Simulation summary

V3W3Mo2 [Immm] | r2SCAN | plasma frequency 6.65 eV | rms Fermi velocity 7.14 ×10⁵ m/s | resistivity times mean free path 8.43 ×10⁻¹⁶ Ω m² | lowest plasma frequency 5.57 eV | highest plasma frequency 7.30 eV | resistivity times mean free path along best axis 6.98 ×10⁻¹⁶ Ω m²